NaAg2SbS4 in I-42m
functional: PET-OMAD-S (machine-learned potential)
K0: 39 GPa

CaO6Ru2Sr in Imm2, orthorhombic, -1.5% uniaxial deformation along [100]
functional: DFT (r2SCAN)
net spin moment: 0.40 μ_B/atom